DFT results

## Sr3Zn3Al [P-1], neutral Zn monovacancy (next to 2 Zn), 28-atom cell, from the pure elements
hybrid DFT (HSE06) results
remark: doubtful: it includes the strain energy of another functional's geometry
defect formation energy: 0.62 eV

## BaCeN2 [P6_3/mmc], neutral Cu interstitial, 32-atom cell, from the pure elements
PBEsol+D3(BJ) results
remark: doubtful: it includes the strain energy of another functional's geometry
defect formation energy: 2.32 eV